Calculated properties

ωB97M-V//r2SCAN+rVV10 run on MoOCl₄ adsorbed on Si-CH₃-terminated a-SiO₂ (4.1 Si-CH₃ nm⁻²), molecular adsorbate, areal density 0.69 nm⁻² (remark: not checked against measurements; one small patch, and a learned potential made the glass) finished: adsorption energy (negative if bound) = -0.59 eV